[hybrid DFT (HSE06)] Ru2CoPt4Ti [P4/mmm] (remark: not the ground state; doubtful; without LO-TO splitting): highest optical phonon frequency at Γ = 268 cm-1
[DFT (r2SCAN)] CsTlMg2Sb2 [P-3m1] (remark: without LO-TO splitting): highest optical phonon frequency at Γ = 198 cm-1
[PET-OMat-S (machine-learned potential)] CuAl [Pm-3m] (remark: without LO-TO splitting): highest optical phonon frequency at Γ = 247 cm-1
[r²SCAN+rVV10] Co2Ir4GaAl [P4/mmm] (remark: without LO-TO splitting): highest optical phonon frequency at Γ = 347 cm-1
[MACE-MPA-0 (machine-learned potential)] ScHf2As [Cmcm] (remark: without LO-TO splitting): highest optical phonon frequency at Γ = 166 cm-1
[PET-OMat-S (machine-learned potential)] BaMoSbO6 [P312] (remark: without LO-TO splitting): highest optical phonon frequency at Γ = 684 cm-1
[MACE-MPA-0 (machine-learned potential)] TiMo2 [Fd-3m] (remark: without LO-TO splitting): highest optical phonon frequency at Γ = 246 cm-1
[rVV10] CAsF5N2OTe2 [P21/c] (remark: without LO-TO splitting): highest optical phonon frequency at Γ = 1402 cm-1
[MACE-MPA-0 (machine-learned potential)] Cs3OsS4 [I4/mmm] (remark: doubtful: it relaxed to a cell whose proportions differ from the given one's by over 8%; without LO-TO splitting): highest optical phonon frequency at Γ = 382 cm-1
[PET-MAD-S 1.6 (machine-learned potential)] LiAgSn2Te2F2 [P-4m2] (remark: without LO-TO splitting): highest optical phonon frequency at Γ = 297 cm-1
[MACE-MPA-0 (machine-learned potential)] Cu5Co6Ga [Cmmm] (remark: without LO-TO splitting): highest optical phonon frequency at Γ = 247 cm-1
[SevenNet-0 (machine-learned potential)] Sc4AuNi2Zn [R-3m] (remark: without LO-TO splitting): highest optical phonon frequency at Γ = 192 cm-1
[PET-OMAD-S (machine-learned potential)] LuIrAl [P-62m], under biaxial strain of -3.6% in the (0001) plane (remark: without LO-TO splitting): highest optical phonon frequency at Γ = 405 cm-1
[DFT (PBEsol)] SrCd3Au4 [P3m1] (remark: without LO-TO splitting): highest optical phonon frequency at Γ = 153 cm-1
[PET-OMat-S (machine-learned potential)] PdNiIn2 [P3m1] (remark: without LO-TO splitting): highest optical phonon frequency at Γ = 200 cm-1
[MACE-MPA-0 (machine-learned potential)] NaAuSe [Cmme] (remark: without LO-TO splitting): highest optical phonon frequency at Γ = 225 cm-1